{"compound": "PdCo2Fe2", "space_group": "I4/mmm", "system": "(110) slab, film 7.9 angstroms in thickness", "method": "r2SCAN", "vacuum work function [eV]": 4.67}
{"compound": "Ag2HgGeS2Te2", "space_group": "Fmm2", "system": "(110) surface, 15.0 Å film", "method": "PBEsol", "theoretical minimum vertical band gap [eV]": 0.607}
{"compound": "InCaO2Cl", "space_group": "C2/m", "method": "PBEsol", "formation enthalpy [eV per atom]": -2.16}
{"compound": "dipotassium hexafluorozirconate", "space_group": "C2/c", "method": "HSE06", "theoretical widest band gap in the vicinity of the Fermi level [eV]": 8.079, "theoretical electronic gap between occupied and empty levels [eV]": 8.079}
{"compound": "BaCaO2", "space_group": "P4/mmm", "method": "RPA@r²SCAN", "ΔE_mix vs. Fm-3m BaO and Fm-3m CaO [meV per atom]": 198.8}
{"compound": "Ga8Ni3Ca3", "space_group": "P-1", "system": "Si_Ga center (7-fold site), substitution level 1/16", "method": "r²SCAN+rVV10", "density of electronic states g(E) within roughly 0.4 eV on either side of the Fermi level [states/eV per atom]": 0.333}
{"compound": "Zn3Mg2Se5", "space_group": "I-4m2", "system": "(100) slab, film 8.1 angstroms in thickness", "method": "HISS", "ionization potential [eV]": 6.92}
{"compound": "Ti2HfGeO8", "space_group": "Pm", "system": "neutral Hf_Ti center (site 1 of 2), 24-atom simulation cell", "method": "GW (G0W0 from r²SCAN)", "theoretical widest band gap in the vicinity of the Fermi level [eV]": 5.792, "theoretical electronic gap between occupied and empty levels [eV]": 5.792}